DFT (r2SCAN) gives Al3PdTi2 in R-3m, #166 an electronic density of states near the Fermi level (within about 0.2 eV) of 0.483 states/eV per atom, a spin polarisation near the Fermi level of -8.40 % and a largest on-site spin moment of 0.997 μB. WC gives Sn2CuSb in R-3m, #166 (constrained to the AuSn2Sb lattice) an electronic density of states near the Fermi level (within about 0.2 eV) of 0.525 states/eV per atom and a mean Fermi velocity ⟨v_F⟩ of 8.659 10⁵ m/s. MS0 predicts that PtTaS3Se in P3m1, #156 has an electronic density of states near the Fermi level (within about 0.2 eV) of 0.321 states/eV per atom. DFT (r2SCAN) predicts that Cu6AuSi in P-6m2, #187 (remark: doubtful) has an electronic density of states near the Fermi level (within about 0.2 eV) of 0.315 states/eV per atom. DFT (r2SCAN) predicts that BaRhAl4Si2 in P4/mmm has an electronic density of states near the Fermi level (within about 0.2 eV) of 0.227 states/eV per atom. AM05 predicts that AlWTi in I4mm, #107 has an electronic density of states near the Fermi level (within about 0.2 eV) of 1.037 states/eV per atom and a mean Fermi velocity ⟨v_F⟩ of 2.335 10⁵ m/s. MS2 gives InHf in P2_1/m, #11 an electronic density of states near the Fermi level (within about 0.2 eV) of 0.802 states/eV per atom and a mean Fermi velocity ⟨v_F⟩ of 4.003 10⁵ m/s. DFT-PBEsol predicts that SnAgY2 in Amm2, #38 has an electronic density of states near the Fermi level (within about 0.2 eV) of 0.803 states/eV per atom, a mean Fermi velocity ⟨v_F⟩ of 2.769 10⁵ m/s, a Voigt–Reuss–Hill shear modulus of 34.04 GPa, a modulus of elasticity (Hill average) of 87.86 GPa, an orientationally averaged unscreened plasma frequency of 2.673 eV and a ρ_0λ averaged over transport directions of 24.65 10⁻¹⁶ Ω m². SCAN predicts that CuSrSb in P-6m2, #187 (constrained to the SrPtSb lattice) has an electronic density of states near the Fermi level (within about 0.2 eV) of 0.226 states/eV per atom and a mean Fermi velocity ⟨v_F⟩ of 3.747 10⁵ m/s. WC predicts that GaV in Cmcm, #63 (constrained to the TaGa lattice) has an electronic density of states near the Fermi level (within about 0.2 eV) of 0.544 states/eV per atom and a mean Fermi velocity ⟨v_F⟩ of 2.281 10⁵ m/s. DFT-PBEsol predicts that ZnNiBa in P6_3/mmc, #194 has an electronic density of states near the Fermi level (within about 0.2 eV) of 0.509 states/eV per atom, an orientationally averaged unscreened plasma frequency of 3.829 eV, a Drude plasma frequency for light polarized in the basal plane of 3.936 eV, a bare c-axis plasma frequency ω_p,c of 3.606 eV, a ρ_0λ averaged over transport directions of 18.00 10⁻¹⁶ Ω m² and a ρλ figure of merit for basal-plane transport of 17.59 10⁻¹⁶ Ω m². DFT (LDA) gives CoV5 in Cmmm, #65 an electronic density of states near the Fermi level (within about 0.2 eV) of 1.033 states/eV per atom. hybrid DFT (HSE06) predicts that ZrPtSe3Te in P3m1, #156 (constrained to the HfZrSe3Te lattice) has an electronic density of states near the Fermi level (within about 0.2 eV) of 0.078 states/eV per atom. DFT (r2SCAN) gives WCsBr6 in R-3m, #166 (under biaxial strain of +4.5% in the (0001) plane) an electronic density of states near the Fermi level (within about 0.2 eV) of 1.461 states/eV per atom, an energy relative to the unstrained structure of 7.734 meV atom⁻¹ and a mean biaxial stress (tension positive) of 0.596 GPa. BEEF-vdW gives VTiSiC3 in P3m1 an electronic density of states near the Fermi level (within about 0.2 eV) of 0.452 states/eV per atom. HSE03+SOC predicts that Zr4C3N in Cmmm, #65 has an electronic density of states near the Fermi level (within about 0.2 eV) of 0.155 states/eV per atom.